Calculated properties

trigonal Zr₂HfC₃ (space group P3̄m1, #164) by LDA => density of states within about 0.2 eV of the Fermi level 0.150 states/eV per atom
rhombohedral NaSn₂As₂ (space group R3̄m, #166), uniaxially strained by +1.2% along [11̄00] by PW91 => density of states within about 0.2 eV of the Fermi level 0.310 states/eV per atom, energy relative to the unstrained cell 0.329 meV/atom, uniaxial stress, positive in tension 0.328 GPa
orthorhombic TiMoSi₄ (space group F222, #22), uniaxially strained by -1% along [100] by GGA-PBEsol => density of states within about 0.2 eV of the Fermi level 0.353 states/eV per atom, energy relative to the unstrained cell 1.795 meV/atom, uniaxial stress, positive in tension -4.044 GPa
tetragonal LaIrSi₃ (space group I4mm, #107), (110)-plane biaxial strain: -2.25% by r²SCAN => density of states within about 0.2 eV of the Fermi level 0.305 states/eV per atom, energy relative to the unstrained cell 14.74 meV/atom, mean in-plane stress, positive in tension -5.788 GPa
ε-W₂C, ε_biax = -2.25% in the (0001) plane, all other strains zero by rSCAN => density of states within about 0.2 eV of the Fermi level 0.529 states/eV per atom, energy relative to the unstrained cell 33.71 meV/atom, mean in-plane stress, positive in tension -20.32 GPa
Ba3Hf3Al2 (space group P-4m2), at 1.5 GPa by SCAN => density of states within about 0.2 eV of the Fermi level 1.120 states/eV per atom
cubic Mo₂Co (space group Fm3̄m, #225) by LDA => density of states within about 0.2 eV of the Fermi level 1.256 states/eV per atom, mean Fermi velocity 3.446 10⁵ m/s
trigonal WNbS₃Se (space group P3m1, #156) by r²SCAN+rVV10 => density of states within about 0.2 eV of the Fermi level 0.431 states/eV per atom